Computed values

crystal & symmetry & theory & result \\
\hline
As₂Ba₂Cd₂MnO₂ & I4/mmm, tetragonal & r2SCAN & net spin moment 0.00 μB per atom \\
CoCuNi₅ & Cm, monoclinic & r2SCAN & heat of formation 0.04 eV per atom \\
La2MgCrO6 & P-1 & r2SCAN & maximum magnetic moment on an individual atom 1.62 μB; magnetization 0.00 T; min(E_non-FM) − EFM -4 meV per magnetic atom \\
InPd₈ & I4/mmm, tetragonal & PBE & heat of formation -0.21 eV per atom \\